Calculated properties

Within r2SCAN+U, Sr5Fe4WO15 (C2/m) is found to have an elastic constant (C11) of 277 GPa, an elastic constant (C12) of 106 GPa, an elastic constant (C13) of 102 GPa, an elastic constant (C22) of 289 GPa, an elastic constant (C23) of 87.5 GPa and an elastic constant (C33) of 297 GPa.

Within r2SCAN, Hf₂Ti₃In₂ (No. 12) is found to have a log moment slope with log volume of 1.90 and a hydrostatic bulk modulus of 102 GPa.

Within r2SCAN, Hf₂ZrNi₂Pd₂As₄ (No. 6) is found to have a states at the Fermi level of 0.11 per eV per atom.

CoNiB₂ (No. 38) was studied in r2SCAN, where its mean Bader basin volume (Co) equals 8.8 Å³, its mean Bader basin volume (Ni) equals 8.9 Å³ and its mean Bader basin volume (B) equals 6.8 Å³.

FePd₅P (No. 123) was studied in r2SCAN, where its elastic constant (C11) equals 257 GPa, its elastic constant (C12) equals 173 GPa, its elastic constant (C13) equals 130 GPa, its elastic constant (C33) equals 277 GPa, its elastic constant (C44) equals 66.8 GPa and its elastic constant (C66) equals 112 GPa.

Within r2SCAN, Ru2HfIn (P4/mmm) is found to have a mean interband ε2 from 800 to 2500 nm of 13.

Within r2SCAN+U, NaCuCo₂F₈ (No. 65) is found to have a plasma frequency of 0.94 eV, a rms Fermi velocity of 0.79 ×10⁵ m/s, a resistivity times mean free path of 59.6 ×10⁻¹⁶ Ω m², a lowest plasma frequency of 0.35 eV, a highest plasma frequency of 1.36 eV and a resistivity times mean free path along best axis of 37.5 ×10⁻¹⁶ Ω m².

Within r2SCAN, Nb₆RhSb (No. 200) is found to have an electrons per atom (filled shells, Nb 4d) of 4.3, a band centre from the Fermi level (filled shells, Nb 4d) of -2.18 eV, an electrons per atom (filled shells, Rh 4d) of 8.1, a band centre from the Fermi level (filled shells, Rh 4d) of -3.10 eV, an electrons per atom (filled shells, Sb 5s) of 1.3 and a band centre from the Fermi level (filled shells, Sb 5s) of -11.03 eV.

Within r2SCAN+rVV10, CaAgScCl6 (P-31c) is found to have a mean Bader charge (Ag) of 0.68 e, a mean Bader charge (Ca) of 1.59 e, a mean Bader charge (Sc) of 2.01 e and a mean Bader charge (Cl) of -0.71 e.

Within r2SCAN, G-phase Sc₆Ni₇Al₁₆ is found to have a nearest neighbours (Ni–Al) of 2.46 Å and a nearest neighbours (Sc–Al) of 2.87 Å.

Within r2SCAN, diiron silicide (Fe₂Si) (No. 164) is found to have a largest spin moment within a sphere of 2.83 μB.

Within r2SCAN, Ti₂RhAl₃ (No. 194) is found to have a colour CIELAB (L*) of 79, a colour CIELAB (a*) of 0.00, a colour CIELAB (b*) of 10 and a colour CIELAB (C*) of 10.

Mn₆NiPt (No. 123) was studied in r2SCAN, where its shear modulus equals 72.4 GPa, its Young's modulus equals 180 GPa, its Poisson ratio equals 0.25, its density equals 8.79 g/cm³, its hydrostatic bulk modulus equals 119 GPa and its universal anisotropy index equals 1.4.

Within r2SCAN+rVV10, ordered Ba₀.₈Sr₀.₂Cl₂ (No. 87) is found to have a hole mass (in the ab plane) of 1.5 m_e and a hole mass (along c) of 1.4 m_e.

ordered Co₃Ge₀.₅Si₀.₅ (No. 123) was studied in r2SCAN, where its volume equals 11.2 Å³ per atom.

Y₃MgAg₃In₂ (No. 38) was studied in r2SCAN (remark: metallic, and in good metals electrons carry most of the heat), where its bulk over shear modulus equals 2.54, its longitudinal sound speed equals 4.06 km/s, its transverse sound speed equals 2.06 km/s, its mean sound speed equals 2.31 km/s, its Debye temperature equals 241 K and its minimum lattice thermal conductivity equals 0.56 W/(m K).